{"formula": "trigonal Al3Ga3As5Sb", "sg": "No. 156", "xc": "DFT-PBEsol", "unit-cell parameter a [Å]": 4.064, "c-axis lattice parameter [Å]": 19.90, "density [g/cm3]": 4.589, "mean NN distance [Å]": 2.466, "shortest Al nearest-neighbour distance [Å]": 2.460, "d_max from Al to its first coordination shell [Å]": 2.477}